Calculated properties

formula	symmetry	system	theory	remark	result
partially I-substituted Si(100)-(2×1):H (one H per dimer atom, 1.7 H nm⁻² exchanged for I)	-	removal of one surface atom as SiI2(g), 1.18 nm² cell	rev-vdW-DF2//r2SCAN+rVV10	not checked against measurements; an upper bound	energy cost of removal at the easiest site found, with any ligands abstracted from the surface 5.66 eV
the gas-phase reaction YCp2(NEt2) → YCp2 + NEt2	-	-	PBE0-D3(BJ)	-	Y-N internuclear distance to the outgoing ligand in the undissociated reactant 2.178 angstrom; total Mayer-Wiberg bond order to the leaving ligand 0.79; relaxed stretching force constant of the bond being broken 197 N/m; q_Bader(leaving ligand) in the reactant -0.71 e; bond snapping energy (electronic, unrelaxed fragments) 349 kJ mol⁻¹
an isolated pair of neutral N and Kr atoms	-	lowest electronic state found, head-on collision, by centre-of-mass energy	scalar-relativistic MP2	not checked against measurements	turning-point distance for a collision energy of 1 eV 2.258 angstrom; turning-point distance for a collision energy of 3 eV 1.833 angstrom; turning-point distance for a collision energy of 10 eV 1.328 angstrom; turning-point distance for a collision energy of 30 eV 1.084 angstrom; turning-point distance for a collision energy of 100 eV 0.842 angstrom; turning-point distance for a collision energy of 300 eV 0.616 angstrom
BBB(a) → B2(a) + B(a) on the Ru(10-15) facet	-	-	optB88-vdW//rev-vdW-DF2	not checked against measurements	reaction energy relative to isolated adsorbed species, without coadsorbate interactions 0.17 eV
N⁺ + S⁻ ion-pair channel in gas-phase electron–NS collisions	-	-	ωB97M-V//ωB97X-D3(BJ)	not checked against measurements	minimum energy thermochemically required for the reaction at 0 K 17.28 eV
regular Si-O bonding site near the all-amorphous interface of SiO2 on InGaZnO4	-	0.4 Å into the amorphous InGaZnO4 from interface 1, total charge 0, reaction: Si-O + H2S → Si-SH + H-O	r2SCAN + transition-state theory with a kT/h prefactor	one path at one site in one model; not checked against measurements	log10 of the ZPE-corrected forward rate constant in s⁻¹ at 125 °C -31.9; log10 of the ZPE-corrected forward rate constant in s⁻¹ at 400 °C -13.3; log10 k_−1 (k_−1 in s⁻¹, reverse step, ZPE-corrected) at 125 °C -12.7; log10 k_−1 (k_−1 in s⁻¹, reverse step, ZPE-corrected) at 400 °C -2.0
amorphous InGaZnO4 of low density (4.75 g/cm³)	-	In atom (bonded to 4 O and 1 H; to 5 O without the defect; 1.97 Å from the defect) at an O vacancy holding one H (charge +1; as H on metal; the missing O was bonded to 2 In and 1 Ga; nearest metals Ga at 1.7 Å, In at 2.0 Å, In at 2.4 Å, Ga at 3.3 Å and Zn at 3.8 Å)	r²SCAN	not checked against measurements; a learned potential made the glass; without the cell's charged background, about 0.2 eV higher per unit of positive charge; with the core hole its sign may differ	initial-state ΔBE(In 1s) vs. the In mean in the defect-free film 0.42 eV; initial-state ΔBE(In 1s) vs. the same atom without the defect 0.70 eV
Pca2₁ ZrO2 with Gd on 12.5% and Ta on 12.5% of the cation sites	-	stress-free, one quasi-random Zr24Gd4Ta4O64 cell, uniform polarization reversal with the polar and spacer layers swapping roles	r2SCAN+rVV10	-	average displacement of the anions with respect to the cations 0.567 angstrom; effective anion charge averaged over the switching path -1.97 e
BH2F(a) → BHF(a) + H(a) on the W(110) facet	-	-	harmonic transition-state theory on r2SCAN+rVV10//rev-vdW-DF2	the same calculation in rev-vdW-DF2 missed its lab check on barriers	log10 of the rate constant of the forward reaction in s⁻¹ at 200 °C 13.0; log10 of the rate constant of the forward reaction in s⁻¹ at 300 °C 13.1; log10 of the rate constant of the forward reaction in s⁻¹ at 400 °C 13.1; common logarithm of the rate constant of the back reaction in s⁻¹ per site, at 300 °C and unit coverages 7.8; log10 of the probability of reaction per surface impingement from the gas at 300 °C 0.0
α-aluminum oxide	R-3c	migration of the F interstitial, path: the lowest for long-range travel within one plane, charge +1	r²SCAN	a rival form or path lies close; not checked against measurements	migration barrier at a hydrostatic volumetric strain of -1.5% 1.886 eV; migration barrier at a hydrostatic volumetric strain of +1.5% 1.943 eV; diffusion barrier at -2% equibiaxial strain in the (001) plane 1.822 eV; diffusion barrier at +2% equibiaxial strain in the (001) plane 2.016 eV; Em under [100] uniaxial stress at -1% strain (most favourable orientation) 1.896 eV; Em under [100] uniaxial stress at +1% strain (most favourable orientation) 1.922 eV
wz-GaN:Li,Ta with 8.33% Li and 8.33% Ta as percentages of all cation sites	-	stress-free, one quasi-random Ga40Li4Ta4N48 cell	r2SCAN+rVV10	not checked against measurements	kt2 (electromechanical coupling) 1.9 %
5-layer stack of BN in Ab Bc Ab Ca Ac stacking	-	sites lettered from the bottom, anions in capitals	optB86b-vdW	not checked against measurements	calculated energy band gap 4.14 eV
Ir(CH2CHCH2)(CO)2* → Ir(CO)2* + CH2CHCH2* on Al/Ir-terminated IrAl(110)	-	-	optB88-vdW//rev-vdW-DF2	this method puts whole depositions too far uphill	reaction energy relative to isolated adsorbed species, without coadsorbate interactions -0.12 eV
Cl-adsorbed Cu(111) (θ = 18.2 Cl/nm², initially adsorbate-free surface)	-	reaction 1/2 Cl2(g) → Cl(surface), 0.66 nm² cell	RPBE//r2SCAN+rVV10	r2SCAN+rVV10 missed its lab check; a rebuilt layer, which a real surface needn't reach; r2SCAN+rVV10's magnetism here may be an artefact	cumulative average reaction energy up to this coverage, starting from zero -0.92 eV; avg. reaction energy, initial coverage 13.7 nm⁻², final coverage as stated -0.59 eV
the reaction CF3CCHC(CF3)O* → CF3CCHC(CF2)O* + F* on Al-terminated θ-CuAl2(001)	-	-	harmonic transition-state theory on RPBE//rev-vdW-DF2	-	common logarithm of the rate constant of the back reaction in s⁻¹ per site, at 300 °C and unit coverages -6.7
wurtzite ZnO with a pair of Mg atoms on Zn sites at the 180° domain wall on (21-30)	-	an IDB* with a kink every 2½ cells, whose step moves those kinks, charge 0, defect at (0.333, 0.667, 0) and (-0.333, 0.333, -0.5) of the non-polar parent's cell, one defect per 89 Å² of wall	LDA on r2SCAN+rVV10 geometries	not checked against measurements	overall energy barrier for the domain wall to pass the defect, easier direction 0.551 eV; Ea for domain-wall motion past the defect (overall, hard direction) 0.552 eV; energy barrier for moving the defect-free domain wall over the same wall area 0.524 eV
vacancy on the Si sublattice at the Ca-terminated (110) surface of CrB-type CaSi	-	ideal cut, lowest-energy termination	RPBE	the same calculation in r2SCAN missed its lab check on pure metals' adatoms; its lowest form is Ca vacancy plus Ca on Si's site; uses lower magnetic states in which it wasn't relaxed; this ideal face wouldn't be stable in equilibrium	energy barrier to migration at right angles to [001] 1.46 eV; activation energy for diffusion perpendicular to [001] (formation + migration), stoichiometric crystal at 300 °C 1.71 eV; TS energy across [001] relative to the unreconstructed defect 1.23 eV
clean NiSi(010) surface (indexed in Pnma with b as the shortest axis)	-	C atom (bonded to 2 H, C and Al; one of 2 alike) of intact adsorbed AlEt3, coverage 0.89 per nm²	PBEsol ΔSCF on r2SCAN+rVV10 geometries	its lab check passed, but had no case like this; the thin slab distorts; the surface is metastable, as it has a lower form; at best metastable, as a reacted form is lower	Fermi-referenced C 1s XPS binding energy calibrated to a single measured peak 283.18 eV
alpha-quartz silicon dioxide	P3_221	H in an interstitial position neighboring B at the Si position, charge +1, spin 1/2, about C1 symmetry	r2SCAN on HSE06 geometries	HSE06, which gave the structure, may spread the hole too far	sum of B atomic spin populations -0.02 electrons; sum of H atomic spin populations 0.00 electrons; sum of O atomic spin populations 1.03 electrons; sum of Si atomic spin populations -0.01 electrons
beta-silicon nitride	P6_3/m	Zn at the Si position, charge -1, spin 1/2, about Cs symmetry, nucleus: N with 2 Si at 1.74 Å and 1 Zn at 1.99 Å, with the most spin	HSE06	-	l = 1 component of the spin population in the atom's PAW sphere 0.492 electrons
formation of 2 N* from surface-bound N2 on the (111) facet of Rh with NH already adsorbed at an areal density of 7.9 nm⁻²	-	1.01 nm² cell	RPBE//rev-vdW-DF2	the layer rearranges into a higher form than its reference, and a lower one may exist; the reactant is unbound in this method, so this means little	Ea from the adsorbed reactant 3.84 eV
polar orthorhombic (Pca21) HfO2 with Ba on 3.12% of the cation sites and compensating vacancies on 1.56% of the O sites	-	(001) film at +3% biaxial strain, one quasi-random Hf31BaO63 cell, uniform polarization reversal with oxygen crossing the cation planes, through Pbcm	PBEsol	not checked against measurements	ferroelectric switching energy barrier 169.1 meV per formula unit; energy offset of the reversed-polarization state from the starting state, without dopant migration 0.0 meV per formula unit; ½ΔP on switching, c-axis component 72.6 μC cm⁻²
bare W(110) versus amorphous Si2N2O with 1.7 NH2, 3.4 OH and 3.4 NH per nm²	-	initial uptake of tetrakis(dimethylamido)hafnium after the inhibitor aniline (100 Pa; a layer with a one-molecule gap in each cell wherever it stays), precursor at 10 Pa	transition-state theory on optB88-vdW//r2SCAN+rVV10 (no better than guessing on published processes)	r2SCAN+rVV10 missed its lab check on sticking probabilities; first steps on ideal surfaces, not a film's selectivity; one patch of a glass that a learned potential made; the slab has a lower form; this approach missed its lab check on selectivity; uptake on W(110) may be too high	log10 of the W(110)/Si2N2O uptake rate ratio at 150 °C 0.0; log10 of the W(110)/Si2N2O uptake rate ratio at 250 °C 0.9; log10 of the W(110)/Si2N2O uptake rate ratio at 350 °C 2.8
splitting of SiF3–CH3 (a cluster mimicking low-k organosilica) at the Si–C bond by HF2⁻ under aqueous conditions	-	6 further explicit waters, etchant at 1 mol/L, associative path	PBE0-D3(BJ)/SMD//B3LYP-D4	this method missed its lab check; the change with temperature is unreliable	decadic logarithm of the Eyring–Polanyi rate per bond in s⁻¹ at 80 °C with etchant at 1 mol dm⁻³ -5.6